Simulation summary

Q: What does PBEsol give for Ni₂Pd₂Sn₃ [Amm2]?
A: The lowest optical phonon frequency at Γ (imaginary shown as negative) is 27.41 cm-1.

Q: What does SevenNet-0 (machine-learned potential) give for RuCo₃Ni₂ [Amm2]?
A: The lowest optical phonon frequency at Γ (imaginary shown as negative) is 73.47 cm-1.

Task: estimate the PET-MAD-S 1.6 (machine-learned potential) result for PbHgSe₂ [P3m1].
Answer: lowest optical phonon frequency at Γ (imaginary shown as negative) 28.29 cm-1

Task: estimate the MACE-MPA-0 (machine-learned potential) result for MnCo₂Pd₄Pt [Fmm2].
Answer: lowest optical phonon frequency at Γ (imaginary shown as negative) -41.16 cm-1

Q: What does PBEsol give for Ca₂AlSbO₆ [Fm3̄m]?
A: The lowest optical phonon frequency at Γ (imaginary shown as negative) is -214.5 cm-1, the mean clamped-ion dielectric constant is 3.884, the direction-averaged n(0) is 1.971 and the birefringence (n_e − n_o) is 0.000.

Q: What does MACE-MPA-0 (machine-learned potential) give for Li₄UO₅ [I4/m] (+0.75% biaxial strain in the (001) plane)?
A: The lowest optical phonon frequency at Γ (imaginary shown as negative) is 144.2 cm-1.

Q: What does HSE06 give for TaVW₆ [Cmmm]?
A: The lowest optical phonon frequency at Γ (imaginary shown as negative) is 143.8 cm-1.

Task: estimate the r²SCAN result for CoNi2Ga [P4/mmm] (-2% biaxial strain in the (001) plane).
Answer: lowest optical phonon frequency at Γ (imaginary shown as negative) 166.9 cm-1

Task: estimate the SevenNet-l3i5+D3(BJ) (machine-learned potential) result for InAl₅SbAs₅ [Pmm2].
Answer: lowest optical phonon frequency at Γ (imaginary shown as negative) 39.41 cm-1

Q: What does PET-OMat-S (machine-learned potential) give for Tl₄Sb₃PS₄ [Cm]?
A: The lowest optical phonon frequency at Γ (imaginary shown as negative) is 15.80 cm-1.

Task: estimate the SOGGA result for CdRhTe [F4̄3m].
Answer: lowest optical phonon frequency at Γ (imaginary shown as negative) 128.0 cm-1

Q: What does r²SCAN give for AgGaGeSe₄ [I4̄]?
A: The lowest optical phonon frequency at Γ (imaginary shown as negative) is 47.89 cm-1.